| Compound | Space group | System | Theory | Remark | Result | lab value |
|---|---|---|---|---|---|---|
| HfP$_{3}$Rh$_{6}$Si | P-6 | neutral P vacancy defect ($\mathrm{v_{P}}$), 33-atom cell, chemical potentials of the pure elements | r2SCAN+SOC | doubtful: it includes the strain energy of another functional's geometry | defect formation energy 3.11 eV | - |
| zirconium oxide | P4$_{2}$/nmc | - | r2SCAN meta-GGA | doubtful: two programs disagree under PBEsol | theoretical band gap 4.57 eV | band gap = 5.8 eV (tetragonal) |
| AlMo$_{2}$V$_{3}$ | P4/mmm | - | r2SCAN-L | - | density of states within about 0.4 eV of the Fermi level 0.870 states/eV per atom | - |
| Co$_{3}$GeNiSi | Pmn2$_{1}$ | neutral Si vacancy defect ($\mathrm{v_{Si}}$), 24-atom cell, chemical potentials of the pure elements | GGA-PBEsol | - | defect formation energy 3.12 eV | - |
| W3MoGe4Si4 | P4mm | neutral Mo vacancy, 48-atom cell | r2SCAN+SOC | - | density of states within about 0.4 eV of the Fermi level 0.190 states/eV per atom | - |
| Heusler Co$_{2}$FeGa | - | Al replacing Ga ($\mathrm{Al_{Ga}}$), sublattice concentration 1/8 | BEEF-vdW | doubtful: it includes the strain energy of another functional's geometry | substitution energy -0.56 eV | - |
| ordered Ga$_{0.5}$Al$_{0.5}$P(001) | P2/m | film thickness 19.4 Å | TASK | - | electron affinity 3.59 eV | - |
| AlB$_{2}$P$_{3}$ | P3m1 | neutral Al vacancy defect ($\mathrm{v_{Al}}$) (site 1 of 2), 36-atom cell, chemical potentials of the pure elements | PET-OMat-S (machine-learned potential) | - | defect formation energy 0.95 eV | - |
| CoFePt | I4mm | - | MACE-MPA-0 (machine-learned potential) | without LO-TO splitting | top optical phonon 210 cm⁻¹ | - |
| Al$_{2}$B$_{3}$GaN$_{6}$ | P31m | - | r2SCAN meta-GGA | - | energy of formation -0.96 eV per atom | - |
| Co$_{2}$Y$_{2}$Zr(100) | Immm | film thickness 7.5 Å | HSE06 hybrid DFT | - | work function 3.21 eV | - |
| Ca2HfO4 | Pbam | (100) surface, 5.7 Å film | HISS | - | theoretical smallest direct gap 3.594 eV | - |